Crystal  Space group  System  Method  Remark  Result
Ge3Si5  Amm2  -1% biaxial strain in the (100) plane  PBEsol  -  maximum distance from Ge to its first-shell neighbors 2.417 angstrom; perpendicular strain ε<sub>⊥</sub> along the (100) normal 0.532 %
Si2GeO6  C222  -2% biaxial strain in the (100) plane  PBEsol  -  maximum distance from Ge to its first-shell neighbors 1.727 angstrom; perpendicular strain ε<sub>⊥</sub> along the (100) normal 1.988 %
Ti<sub>2</sub>GeO<sub>6</sub>  C222, no. 21  uniaxial strain ε = +2.4% along [100]  PBEsol  -  maximum distance from Ge to its first-shell neighbors 1.744 angstrom; mean transverse strain ε<sub>trans</sub> -0.925 %
GeSi<sub>5</sub>  Imm2, no. 44  -  PBEsol  -  maximum distance from Ge to its first-shell neighbors 2.400 angstrom
IrNiGeSi  Pmc2<sub>1</sub>, no. 26  -  r2SCAN  -  maximum distance from Ge to its first-shell neighbors 2.790 angstrom
Pd<sub>2</sub>GeBi  Cm, no. 8  uniaxial strain ε = -0.5% along [100]  PBE  -  maximum distance from Ge to its first-shell neighbors 2.939 angstrom; mean transverse strain ε<sub>trans</sub> 0.205 %
Ge<sub>5</sub>Si<sub>11</sub>  Pm, no. 6  biaxially strained by -2% in the (010) plane  r2SCAN  -  maximum distance from Ge to its first-shell neighbors 2.413 angstrom; perpendicular strain ε<sub>⊥</sub> along the (010) normal 0.951 %
VGeSi  Fdd2, no. 43  uniaxial strain ε = +1.5% along [100]  r2SCAN  -  maximum distance from Ge to its first-shell neighbors 2.792 angstrom; mean transverse strain ε<sub>trans</sub> -0.269 %
GeSi3O8  C2  +2% biaxial strain in the (001) plane  r2SCAN  -  maximum distance from Ge to its first-shell neighbors 1.739 angstrom
W<sub>2</sub>GeSi<sub>3</sub>  Cm, no. 8  biaxially strained by -3.6% in the (001) plane  PBE  -  maximum distance from Ge to its first-shell neighbors 2.687 angstrom; perpendicular strain ε<sub>⊥</sub> along the (001) normal 2.046 %
Zn<sub>2</sub>SnGeN<sub>4</sub>  Pc, no. 7  under 7.5 GPa pressure  PBE  -  maximum distance from Ge to its first-shell neighbors 1.873 angstrom; volumetric change -4.522 %
Mg10GeBi  C2  at 1.5 GPa  PBE  -  maximum distance from Ge to its first-shell neighbors 3.194 angstrom; volumetric change -3.477 %
Sc2GeSiO7  Cm  -3% biaxial strain in the (001) plane  PBEsol  -  maximum distance from Ge to its first-shell neighbors 1.764 angstrom; perpendicular strain ε<sub>⊥</sub> along the (001) normal 3.117 %
C54 TiGe<sub>2</sub>  -  -  r2SCAN  -  maximum distance from Ge to its first-shell neighbors 2.911 angstrom
SnSi3Ge4  Amm2  at 4 GPa  PBE  -  maximum distance from Ge to its first-shell neighbors 2.566 angstrom; volumetric change -5.356 %
Pt<sub>2</sub>NiGe<sub>2</sub>  Amm2, no. 38  uniaxial strain ε = +1% along [100]  PBE  -  maximum distance from Ge to its first-shell neighbors 2.730 angstrom; mean transverse strain ε<sub>trans</sub> -0.511 %
Co2Si-type Ni<sub>2</sub>Ge  -  biaxially strained by -3% in the (100) plane  PBE  -  maximum distance from Ge to its first-shell neighbors 3.107 angstrom; perpendicular strain ε<sub>⊥</sub> along the (100) normal 5.604 %
GeSi<sub>2</sub>C<sub>2</sub>Sn  Cm, no. 8  uniaxial strain ε = +1.5% along [010]  r2SCAN  -  maximum distance from Ge to its first-shell neighbors 2.548 angstrom; mean transverse strain ε<sub>trans</sub> -0.271 %
Sn<sub>3</sub>GeSi<sub>2</sub>N<sub>8</sub>  Pm, no. 6  uniaxial strain ε = -2% along [001]  PBE  -  maximum distance from Ge to its first-shell neighbors 1.878 angstrom; mean transverse strain ε<sub>trans</sub> 0.708 %
ZrPtGe<sub>2</sub>  Pmn2<sub>1</sub>, no. 31  -  PBE  -  maximum distance from Ge to its first-shell neighbors 3.276 angstrom
GeSi7  C2/m  +0.75% biaxial strain in the (010) plane  r2SCAN  -  maximum distance from Ge to its first-shell neighbors 2.412 angstrom; perpendicular strain ε<sub>⊥</sub> along the (010) normal -0.334 %
Co<sub>3</sub>Pd<sub>2</sub>Ge<sub>2</sub>Si<sub>3</sub>  Cmmm, no. 65  under 2 GPa pressure  PBEsol  -  maximum distance from Ge to its first-shell neighbors 2.628 angstrom; volumetric change -2.489 %
GeSi<sub>3</sub>  C2/m, no. 12  under 2 GPa pressure  r2SCAN  -  maximum distance from Ge to its first-shell neighbors 2.422 angstrom; volumetric change -2.075 %
V<sub>2</sub>GeO  Cmmm, no. 65  -  PBEsol  -  maximum distance from Ge to its first-shell neighbors 2.612 angstrom
Ni<sub>4</sub>SiGe<sub>3</sub>  Pm, no. 6  biaxially strained by -2% in the (001) plane  PBE  -  maximum distance from Ge to its first-shell neighbors 2.785 angstrom; perpendicular strain ε<sub>⊥</sub> along the (001) normal 2.116 %
Pt<sub>4</sub>Ni<sub>2</sub>Ge<sub>3</sub>  Amm2, no. 38  ε = +1% along [001], all other strain components zero  PBEsol  doubtful  maximum distance from Ge to its first-shell neighbors 2.699 angstrom
SnGeSi2O8  Imm2  +1% uniaxial strain along [010]  r2SCAN  -  maximum distance from Ge to its first-shell neighbors 1.926 angstrom; mean transverse strain ε<sub>trans</sub> -0.089 %
LaPt<sub>2</sub>GeSn  Pmm2, no. 25  uniaxial strain ε = +3% along [001]  PBEsol  -  maximum distance from Ge to its first-shell neighbors 2.622 angstrom
C<sub>2</sub>GeSi  C2/m, no. 12  under 3 GPa pressure  PBE  -  maximum distance from Ge to its first-shell neighbors 2.076 angstrom; volumetric change -2.126 %
Y<sub>2</sub>GeSnO<sub>7</sub>  Cm, no. 8  biaxially strained by -2.25% in the (010) plane  PBE  -  maximum distance from Ge to its first-shell neighbors 1.817 angstrom; perpendicular strain ε<sub>⊥</sub> along the (010) normal 2.628 %
Pt2Ni2GeSi3  Pm  +1.5% uniaxial strain along [010]  PBEsol  -  maximum distance from Ge to its first-shell neighbors 2.835 angstrom; mean transverse strain ε<sub>trans</sub> -0.555 %
Ge<sub>5</sub>C<sub>3</sub>  Amm2, no. 38  -  PBE  -  maximum distance from Ge to its first-shell neighbors 2.139 angstrom